DFT results

When Al2 Ba1 O8 Ti2(10-11) (P-3, no. 147) (film thickness 12.3 Å) is calculated with r2SCAN+D3(BJ), the specific surface energy is 0.96 J m⁻².
We ran DFT (r2SCAN) on C1 N2 Nb6(10-10) (P-31m, no. 162) (film thickness 13.8 Å) and found that its specific surface energy is 2.80 J m⁻².
We ran PBEsol+DMFT on neutral antisite Ta on the Al sublattice (next to 6 Al and 6 Ta) in Al1 C1 Ta1 Ti1 (P-6m2, no. 187) (periodic cell with 32 atoms) and found that its largest long-lived d-shell local moment in the paramagnetic state is 0.085 Bohr magnetons and its maximum equal-time d-shell moment is 1.553 Bohr magnetons.
We ran r2SCAN+rVV10 on Ge6 Ni6 Y1 (P6/mmm, no. 191) and found that its DOS near EF (about ±0.4 eV) is 0.502 states/eV per atom.
We ran DFT (r2SCAN) on ordered Ba0.5Ca0.5As (P-62m, no. 189) (remark: doubtful: the gap is so narrow that the bands may be inverted) and found that its hole effective mass (harmonic mean over directions) is 0.658 mₑ.
When Ga substituting for Al (next to 6 Ni) in Pt2Ni2Cu2Al9 (P-3m1) (1 in 27) is calculated with DFT-PBEsol, the DOS near EF (about ±0.4 eV) is 0.214 states/eV per atom.
When ordered LaP0.5As0.5(110) (P4/mmm, no. 123) (film thickness 9.1 Å) is calculated with DFT-PBEsol, the specific surface energy is 0.67 J m⁻².
We ran DFT-PBEsol on Cd substituting for Ga (6-fold site) in Cu2 Ga9 Y3 (C2/m, no. 12) (1 of 18 replaced) and found that its DOS near EF (about ±0.4 eV) is 0.324 states/eV per atom.